{"compound": "K2Se2O7", "space_group": "C2/c", "method": "HSE06+D3", "ΔHf [eV atom⁻¹]": -1.19}
{"compound": "magnesium hafnium oxide (MgHfO3)", "space_group": "R-3, #148", "method": "r²SCAN+rVV10", "ΔHf [eV atom⁻¹]": -3.46}